First-principles data

rev-vdW-DF2 predicts that the band of the rock of SiH3 bonded to Si (mixed with the motion of the slab's own bonds; 2 modes per cell) at the reacting site after the step SiH4(g) → SiH3* + H* (at two bonded surface atoms (bare Si and bare Si)) on otherwise H-covered Si(110) (1.3 nm² cell) (remark: the product may have lower forms) has an intensity-weighted band center in the harmonic approximation of 514 cm-1. rev-vdW-DF2 gives the band of the antisymmetric Si-O stretch of O bonded to two Si (mixed with the rock of CH3 bonded to N; one mode per cell) at the reacting site after the step O-H* + SiMe2(NMe2)2 → O-SiMe(NMe2)2* + CH4 on (101)-oriented alpha-cristobalite SiO2 with 4.9 Q3 Si-OH surface sites per nm² (A_cell = 1.6 nm²) (remark: such values missed their lab check in r2SCAN+rVV10; the product may have lower forms) a ν̃_harm of 1086 cm-1.